First-principles data

According to DFT-r2SCAN, antimony on the sulfur site (site 3 of 8) in Zn5HgMg2S8 in No. 156 (1/24 substitution) has a cell parameter a of 3.905 Å, a c-axis length of 25.96 Å, a mean dopant-site bond length (CN = 4) of 2.633 Å and a relative change in volume per atom of 1.723 %.
At the DFT-r2SCAN level, Pt substituting for Ni in NiAl3 in Pnma (1 in 8) shows a cell parameter a of 6.646 Å, a b of 7.332 Å, a c-axis length of 4.787 Å, a mean dopant-site bond length (CN = 9) of 2.557 Å and a relative change in volume per atom of 1.824 %.
According to DFT-PBEsol, A15 AuV3 has a cell parameter a of 4.806 Å. As measured, it has a = 4.88 Å (A15).
At the DFT-r2SCAN level, nitrogen on the oxygen site (site 3 of 3) in Pb2RuLiO6 in No. 14 (1/24 substitution) shows a cell parameter a of 5.465 Å, a b of 5.575 Å, a c-axis length of 9.593 Å, a mean nearest-neighbor distance d_NN of the dopant site of 1.718 Å and a relative change in volume per atom of 0.518 %.
According to DFT-r2SCAN, platinum on the nickel site (site 3 of 3) in Ni5Mo in No. 65 (1/30 substitution) has a cell parameter a of 3.575 Å, a b of 10.62 Å, a c-axis length of 3.589 Å, a mean dopant-site bond length (CN = 12) of 2.570 Å and a relative change in volume per atom of 1.371 %.
At the DFT-r2SCAN level, Co4LaCaGe4 in No. 123 shows a cell parameter a of 3.980 Å and a c-axis length of 10.41 Å.
According to DFT-r2SCAN, SnRu5Ti4 in No. 123 has a cell parameter a of 3.093 Å, a c-axis length of 15.46 Å, a density of 9.152 g cm⁻³, an average nearest-neighbour interatomic distance of 2.667 Å and a minimum nearest-neighbour distance of 2.651 Å.
At the DFT-HSE06 level, BaBF5 in No. 38 shows a cell parameter a of 5.312 Å, a b of 4.839 Å, a c-axis length of 7.678 Å, a density of 4.091 g cm⁻³, an average nearest-neighbour interatomic distance of 1.744 Å and an average distance d_avg from Ba to the 13 nearest atoms of 2.939 Å.
At the DFT-r2SCAN level, molybdenum on the iron site (site 2 of 5) in Ni3Fe5 in No. 160 (dopant: Mo, 5%) (remark: doubtful) shows a cell parameter a of 2.535 Å, a c-axis length of 49.88 Å, a mean dopant-site bond length (CN = 12) of 2.543 Å and a relative change in volume per atom of 0.850 %.
At the DFT-HSE06 level, selenium on the tantalum site in Ta2SrBa3O9 in No. 164 (1/4 substitution) shows a cell parameter a of 5.948 Å, a c-axis length of 7.586 Å, a mean dopant-site bond length (CN = 6) of 1.997 Å and a relative change in volume per atom of -0.340 %.
At the DFT-r2SCAN level, Cl substituting for Te in kotulskite (PdTe) in P63/mmc (1 in 16) shows a cell parameter a of 4.163 Å, a c-axis length of 5.759 Å, a mean dopant-site bond length (CN = 6) of 2.899 Å and a relative change in volume per atom of -0.551 %.
At the DFT-PBEsol level, zirconium titanate in No. 113 shows a cell parameter a of 4.722 Å, a c-axis length of 6.194 Å, a density of 4.885 g cm⁻³, an average nearest-neighbour interatomic distance of 1.970 Å and a minimum nearest-neighbour distance of 1.938 Å. Measurements on ZrTiO4 (orthorhombic, Pbcn) find a density of 5.06 g/cm³.
According to DFT-PBEsol, gold on the platinum site (next to 4 Co, 4 Mn, 2 Ni and 2 Pt) in Ni5Pt2Co2Mn3 in No. 6 (1/4 substitution) has a cell parameter a of 5.135 Å, a b of 3.559 Å, a c-axis length of 8.090 Å, a mean dopant-site bond length (CN = 12) of 2.616 Å and a relative change in volume per atom of 1.129 %.
At the DFT-r2SCAN level, W substituting for Sc in Sc2C in P-3m1 (1 in 18) shows a cell parameter a of 3.302 Å, a c-axis length of 5.573 Å, a mean dopant-site bond length (CN = 3) of 2.030 Å and a relative change in volume per atom of -2.821 %.
At the r2SCAN+rVV10 level, bismuth on the tellurium site (next to 3 As) in Sn2As2Te5 in No. 164 (1/20 substitution) shows a cell parameter a of 4.221 Å, a c-axis length of 17.19 Å, a mean dopant-site bond length (CN = 3) of 2.894 Å and a relative change in volume per atom of -0.728 %.
At the DFT-r2SCAN level, H substituting for O (4-fold site) in hexagonal La2O3 in P-3m1 (1 in 27) shows a cell parameter a of 3.938 Å, a c-axis length of 6.116 Å, a mean dopant-site bond length (CN = 4) of 2.446 Å and a relative change in volume per atom of -0.049 %.